DFT results

Compound	Case	Theory	Remark	log₁₀ k_eff (effective rate per bond in s⁻¹, equilibrium with 1 bar gas, 400 °C)	log₁₀ k_eff (effective rate per bond in s⁻¹, equilibrium with 1 bar gas, 900 °C)
Ta2O5 in non-crystalline form	reaction Ta-O + H2S → Ta-SH + H-O of one molecule with one Ta-O bond, one bond chosen for product stability, 1.94 Å long, coordination 6 O at the attacked Ta and 2 Ta at the leaving O, angle at that O 133°	transition-state theory on r2SCAN+rVV10	not checked against measurements; a learned potential made the glass; other bonds change too; the search is unsure in glasses with a metal; the attacked bond doesn't fully break; a higher saddle may lie on the way; no tunnelling or back reaction	-23.6	-11.6